Computed values

With SevenNet-0+D3(BJ) (machine-learned potential), we obtain for O substituting for N (site 3 of 6) in GaAlN2 (space group P3m1) (1 in 24) a ΔE$_{sub}$ of -1.9 eV.